* cubic Ga3AlP4 (space group P-43m, #215), Ge_Al center, chemically ordered alloy: DFT-HSE06 dNN(Ge–P) at q = +1 2.34 angstrom, Ge off-site displacement, q = +1 0.00 angstrom